{"formula": "Y_Ni in a-Ni50Ta50", "case": "averaged over sites", "xc": "DFT-r2SCAN", "remark": "this method missed its lab check; a learned potential made the glass; some hops differ from the host atom's; only 1 site gave a value; sites were chosen for an easy hop of the host's atom", "relative activation energy for vacancy hopping vs Ni (barrier difference less binding) [eV]": -1.92}